DFT results

formula & space group & theory & remark & enthalpy of formation [eV per atom] \\
\hline
Co2InB2 & Cmmm & rVV10 & doubtful: it includes the strain energy of another functional's geometry & 0.00 \\
B5N4P & I-4 & PBEsol & - & -0.82 \\
cubic Ni$_2$PbO$_4$ & Fd$\bar{3}$m, No. 227 & HSE06 & - & -1.18 \\
tetragonal SrMnRuP$_2$ & I$\bar{4}$m2, No. 119 & PBEsol & not the ground state & -0.86 \\
monoclinic Sc$_2$B$_2$O$_4$SeS & Cm, No. 8 & PBEsol & - & -2.39 \\
orthorhombic WAlS$_4$ & Cmmm, No. 65 & r2SCAN-L & - & -0.69 \\
trigonal Ga$_2$Al$_4$P$_3$N$_3$ & P3m1, No. 156 & PBEsol & - & -0.59 \\
PbSi7 & Cmm2 & r2SCAN+SOC & doubtful: it includes the strain energy of another functional's geometry & 0.26 \\
cubic ordered Zr$_{0.25}$Ti$_{0.75}$C & Pm$\bar{3}$m, No. 221 & PBEsol & - & -0.85 \\
hexagonal Sc$_4$AlGaN$_2$ & P$\bar{6}$m2, No. 187 & r2SCAN & - & -1.31 \\
tetragonal In$_2$GaAl$_2$P$_5$ & I$\bar{4}$m2, No. 119 & r2SCAN+D3(BJ)-ATM & doubtful: it includes the strain energy of another functional's geometry & -0.52 \\
rhombohedral NaCa$_2$CsCl$_6$ & R3, No. 146 & BLYP & - & -2.48 \\
monoclinic CdHg$_2$S$_3$ & Cc, No. 9 & r2SCAN & - & -0.42 \\
trigonal TiV$_2$CN$_2$ & P$\bar{3}$m1, No. 164 & PET-OMAD-S (machine-learned potential) & - & -1.24 \\
monoclinic AgCoSeS & Cm, No. 8 & r2SCAN & - & -0.34 \\
orthorhombic TiCu$_2$ & Cmcm, No. 63 & PBEsol & - & -0.13 \\